First-principles data

Ge₂MgSe₂Te in Immm; TASK; hole effective mass mh* harmonically averaged over directions 0.106 m_e
half-Heusler HfIrSb in F-43m; r²SCANh; mean atomic volume 20.6 Å3/atom